DFT results

formula & symmetry & measured & method & result \\
\hline
tetragonal C$_8$H$_{20}$NCl$_5$ & P-42m & - & r2SCAN+D4 & magnetization M 0.00 Bohr magnetons per atom \\
tetragonal RbMgP & P4/nmm & - & r2SCAN+rVV10 & ΔE$_f$ -0.80 eV per atom \\
rhombohedral ZrCuAl$_2$ & R-3m & - & PBEsol & magnetization M 0.00 Bohr magnetons per atom \\
tetragonal SrEuS$_2$ & P4/mmm & - & r2SCAN+rVV10 & crystal density 4.82 g/cm³; decomposition energy (negative if stable) 18 meV/atom; cohesive energy (E$_{coh}$) 5.10 eV per atom; N(E$_F$) 0.18 per eV per atom \\
ScInTe2 & P-3m1 & - & r2SCAN+rVV10 & magnetization M 0.00 Bohr magnetons per atom \\
Pt3S2Br2 & Immm & - & HSE06+D3 & calculated smallest direct band-gap energy E$_g$,dir 1.95 eV; crystal density 9.16 g/cm³; decomposition energy (negative if stable) 3 meV/atom \\
triclinic Tl$_4$TeO$_3$ & P-1 & - & r2SCAN+rVV10 & magnetization M 0.00 Bohr magnetons per atom \\
orthorhombic TlBi$_2$CuTe$_4$ & Cmc2$_1$ & - & r2SCAN+rVV10 & shear modulus of elasticity 15 GPa; modulus of elasticity 39 GPa \\
rhombohedral BAsO$_3$ & R3 & - & r2SCAN+rVV10 & ΔE$_f$ -1.86 eV per atom \\
cubic Li$_4$SiO$_4$ & P-43n & Li4SiO4 (P21/m): density = 2.39 g/cm³ (298 K) & PBE0 & calculated smallest direct band-gap energy E$_g$,dir 8.33 eV; crystal density 2.49 g/cm³ \\
tetragonal TiNb$_6$C & I4/mmm & - & r2SCAN+rVV10 & ΔE$_f$ -0.16 eV per atom \\
tetragonal NaMg$_2$GaS$_4$ & I-42m & - & r²SCAN & ΔE$_f$ -1.37 eV per atom \\